DFT results

| Compound | Space group | Case | experiment | Functional | Result |
|---|---|---|---|---|---|
| WMo3O8 | P-6m2 | +2% uniaxial strain along [1-100], other dimensions held | - | rev-vdW-DF2 | orientationally averaged effective hole mass (harmonic average) 0.555 m_e; total energy per atom referenced to zero strain 6.336 meV per atom; uniaxial stress (tension positive) 9.136 GPa |
| BZrN2Cl | I-4m2, #119 | - | - | LDA | theoretical E_gap 2.58 eV |
| NbTi3Ge4 | Pmmm, #47 | - | - | PET-OMAD-S (machine-learned potential) | polycrystalline shear modulus in the Voigt-Reuss-Hill approximation 39.01 GPa; VRH-averaged elastic modulus E 106.0 GPa |
| NiCu3 | Cmmm, #65 | at 6 GPa | - | SCAN | near-Fermi-level density of states (DOS, window half-width ≈ 0.2 eV) 0.471 states/eV per atom; mean Fermi velocity ⟨v_F⟩ 5.880 10⁵ m/s |
| AuIn8Sb | C222, #21 | - | - | SevenNet-l3i5 (machine-learned potential) | softest optical mode frequency at q = 0 (negative if unstable) 22.18 cm⁻¹ |
| InGa2AlP4 | Pm, #6 | +1% biaxial strain in the (010) plane | - | PBE | maximum distance from Al to its first-shell neighbors 2.452 Å; lattice strain Δd/d_0 of the (010) planes -0.546 % |
| SrEu | Cmmm, #65 | +1.5% shear strain between [010] and [001] | - | PBE+D3(BJ)+U | magnetic moment 0.00 μB/atom |
| AuPSn2O6 | Pmm2 | - | - | PBE | volume 13.5 A^3/atom |
| TiCl4 | P2/c | - | TiCl4 (phase not stated): density 2.06 g/cm³ (194 K) | PBE+D3(BJ) | calculated density 2.540 g cm⁻³; mean NN distance 2.256 Å; lattice parameter a 6.107 Å; lattice parameter b 7.216 Å; c-axis lattice parameter 5.911 Å; cell angle beta (conventional cell) 107.8 ° |
| HfSSe | P2/m, #10 | -3% biaxial strain in the (100) plane | - | r2SCAN | theoretical E_gap 0.21 eV |
| HfZrN2 | P-6m2, #187 | - | - | PBEsol | volume 11.6 A^3/atom |
| MgSe2O5 | C2/c, #15 | -2.4% uniaxial strain along [001] | - | PBEsol | total energy per atom referenced to zero strain 1.312 meV per atom; uniaxial stress (tension positive) -1.124 GPa |